rev-vdW-DF2 gives Al(CH3CH(CH2)CH3)2I adsorbed on Al/Cu-terminated θ-CuAl2(101) (remark: some starts fell apart, so it may be short-lived) an adsorbate Al–I bond length of 2.85 Å.